First-principles data

r²SCAN+rVV10 gives a neutral Ag vacancy defect (Vac(Ag)) in TaAgCs2Te4 (Fddd) (Ag-rich growth conditions) a formation energy of 1.3 eV.
DFT-r2SCAN gives a neutral W vacancy defect (Vac(W)) in beryllium tungstate (Pm-3n) (W-rich growth conditions) a formation energy of 13.6 eV.
DFT-r2SCAN gives a neutral Lu vacancy defect (Vac(Lu)) in LuAP (Ia-3) (Lu-rich growth conditions) a formation energy of 14.4 eV.
r²SCAN+rVV10 predicts that a neutral Mg vacancy in Bi2MgTe4 (C2/m) (Mg-rich) has a formation energy of 2.7 eV.
DFT-r2SCAN predicts that a neutral O vacancy defect (Vac(O)) in tetragonal yttrium oxyfluoride (O-rich growth conditions) has a formation energy of 7.1 eV.
r²SCAN+rVV10 predicts that a neutral Se vacancy defect (Vac(Se)) in CdCa3Se4 (I4/mmm) (Se-rich growth conditions) has a formation energy of 3.4 eV.
DFT-r2SCAN predicts that a neutral Ga vacancy defect (Vac(Ga)) in GaTi2N (P6_3/mmc) (Ga-rich growth conditions) has a formation energy of 2.8 eV.
DFT-r2SCAN predicts that a neutral O vacancy defect (Vac(O)) in NiLaO3 (R-3c) (O-rich growth conditions) has a formation energy of 2.4 eV.
r²SCAN+rVV10 predicts that a neutral Te vacancy defect (Vac(Te)) in PbSrTe2 (I4_1/amd) (Te-rich growth conditions) has a formation energy of 3.3 eV.
DFT-r2SCAN predicts that a neutral O vacancy in PbBe3Al2O7 (P63mc) (O-rich) has a formation energy of 6.6 eV.
r²SCAN+rVV10 predicts that a neutral O vacancy defect (Vac(O)) in PbBa3O5 (P4/ncc) (O-rich growth conditions) has a formation energy of 1.5 eV.
DFT-r2SCAN gives a neutral O vacancy defect (Vac(O)) in magnesium orthotellurate (R-3) (O-rich growth conditions) a formation energy of 3.8 eV.
DFT-r2SCAN gives a neutral O vacancy defect (Vac(O)) in GaCo2O6 (P4_2/mnm) (O-rich growth conditions) a formation energy of 0.9 eV.
DFT-r2SCAN predicts that a neutral In vacancy defect (Vac(In)) in In5IrTh3 (P-62m) (In-rich growth conditions) has a formation energy of 1.4 eV.
DFT-r2SCAN gives a neutral O vacancy defect (Vac(O)) in Ga6Ag5O12 (P-3m1) (O-rich growth conditions) a formation energy of 0.1 eV.
DFT-r2SCAN gives a neutral O vacancy in RbRu2O6 (P-31m) (O-rich) a formation energy of 1.3 eV.
DFT-r2SCAN gives a neutral Se vacancy in Al4As2Se3 (Imm2) (Se-rich) a formation energy of 2.5 eV.
DFT-r2SCAN predicts that a neutral Ge vacancy defect (Vac(Ge)) in Ti4Ge2N3 (R-3m) (Ge-rich growth conditions) has a formation energy of 0.0 eV.
r²SCAN+rVV10 predicts that a neutral Zn vacancy defect (Vac(Zn)) in Zn16Mg2P6Se9 (C222) (Zn-rich growth conditions) has a formation energy of 1.3 eV.
r²SCAN+rVV10 gives a neutral O vacancy defect (Vac(O)) in Sn2Al3LaCa2O12 (I4_1/acd) (O-rich growth conditions) a formation energy of 5.7 eV.
DFT-r2SCAN predicts that a neutral O vacancy defect (Vac(O)) in HfMgLi2O4 (P2/c) (O-rich growth conditions) has a formation energy of 7.1 eV.
r²SCAN+rVV10 predicts that a neutral Ag vacancy defect (Va(Ag)) in VAgRb2Te2Se2 (Fdd2) (Ag-rich growth conditions) has a formation energy of 0.9 eV.
r²SCAN+rVV10 gives a neutral Cu vacancy defect (Vac(Cu)) in ScCuTe2 (P3m1) (Cu-rich growth conditions) a formation energy of -0.5 eV.
DFT-r2SCAN gives a neutral O vacancy defect (Vac(O)) in MgCa3Te4O16 (P2) (O-rich growth conditions) a formation energy of 1.9 eV.